When ordered Cd₂Sb₃I₀.₅Cl₀.₅ (space group C2) is calculated with DFT (r2SCAN), the Sb-site bond length averaged over the 2 nearest neighbours is 2.817 Å.
We ran DFT-PBE on ordered Cs₁.₅K₀.₅AgSb (space group Pm) and found that its Sb-site bond length averaged over the 2 nearest neighbours is 2.720 Å.